[HSE06 ΔSCF on r2SCAN+rVV10 geometries] TMS-functionalized α-cristobalite SiO2(101) with 2.4 O-TMS and 2.4 OH per nm², F atom (in F2N; bonded to N; one of 2 alike) of reacted NF3 (split into CH3F2N (with CH3 from the slab, with no bond to the surface) and F (on Si)), coverage 0.61 per nm² (remark: not checked against measurements; one of several forms of this termination; other products may be lower): core-level F 1s binding-energy shift (relative to F bonded to N in gaseous NF3) = -3.26 eV